First-principles data

- cubic AuCr4Se8 (F-43m): r2SCAN with spin–orbit coupling spin part of the magnetisation 0.42 T